Calculated properties

With r2SCAN shifted to the HSE06 gap, we obtain for monoclinic Nd2W3O12 (neodymium(III) tungstate) (#15) (remark: 4f levels left out) an onset of direct absorption at 1 per μm of 5.53 eV, a calculated onset above band gap of 0.25 eV, an onset of direct absorption at 10 per μm of 5.66 eV, a direct absorption at 589 nm of 0.00 per μm and an efficiency of an ideal solar cell 0.5 μm thick by direct absorption of 0.0 %.
With DFT (r2SCAN), we obtain for monoclinic K2Tl2SnO6 (#12) a nearest neighbours (Sn–O) of 2.09 Å, a nearest neighbours (Tl–O) of 2.28 Å and a nearest neighbours (K–O) of 2.74 Å.
With DFT (r2SCAN), we obtain for tetragonal AgBiF4 (#109) a field gradient Vzz (Ag) of 5.17 ×10²¹ V/m², a field gradient's asymmetry (Ag) of 0.64, a field gradient Vzz (Bi) of -15.4 ×10²¹ V/m², a field gradient's asymmetry (Bi) of 0.21, a quadrupole coupling size (Bi) of 157 MHz and a highest NQR line (Bi) of 26.1 MHz.
Calculations on Sc3HfZr2 (Pmmn) with DFT (r2SCAN) yield a bulk modulus of 70 GPa.